aqueous [WO2(C2HO4)2(C2H2O4)(H2O)] complex, distorted octahedral, singlet, ligand bound by 3 carboxyl O, protonated at carboxyl O ×4; ligand, in any protonation state: oxalate / ωB97M-V/SMD//B3LYP-D4 with no outer waters / lowest Wiberg bond order from W to the ligand's carboxyl O: 0.23 / highest Wiberg bond order from W to the ligand's carboxyl O: 0.56 / lowest Wiberg bond order from W to oxo: 1.78 / highest Wiberg bond order from W to oxo: 1.79 / Wiberg bond order from W to water: 0.24
protolytic ligand substitution of In(CH3)3(g) with (CH3)2NNH2(g) that produces In(CH3N(CH3)NH)(CH3)2(g) and releases CH4(g) / r2SCAN-D4//ωB97X-D3(BJ) (remark: the same calculation in ωB97M-V missed its lab check on activation energies) / activation enthalpy at 298 K (from separated reactants, singlet path): 40.4 kJ/mol